{"formula": "AgFe2OF5", "sg": "Pmma", "xc": "r2SCAN+U", "cell volume per atom [Å³/atom]": 13}
{"formula": "Ca4PbTe5 (calcium lead telluride)", "sg": "I4/m", "xc": "r2SCAN+rVV10", "cell volume per atom [Å³/atom]": 33}
{"formula": "Nb2CuAl3", "sg": "P63/mmc", "xc": "DFT-r2SCAN", "cell volume per atom [Å³/atom]": 15}
{"formula": "Li3In2Se4F", "sg": "Cm", "xc": "DFT-r2SCAN", "cell volume per atom [Å³/atom]": 23}